With HISS, we obtain for Fe5Ni (space group P4/mmm) (remark: not the ground state; doubtful: the run may have ended in a false, metastable or unconverged electronic or spin state; without LO-TO splitting) a highest phonon wavenumber at q = 0 (without LO–TO splitting) of 283 cm^-1.
Calculations on Ti4WRu3 (space group P4/mmm) with DFT (LDA) yield a calculated energy gap of 0.0 eV.
Calculations on BaMgAl3 (space group F222) with vdW-DF3-opt2 yield a N(E) within ~0.4 eV of EF of 0.379 states/eV per atom.
Calculations on Ba2SeF2 (space group I4/mmm) with DFT (LDA) yield a K0 of 54 GPa.